## YUPb6 (P4/mmm)
r²SCAN results
total magnetic moment per atom: 0.00 μB per atom

## Ti2AsTe2 (R-3m)
PBE results
total magnetic moment per atom: 0.00 μB per atom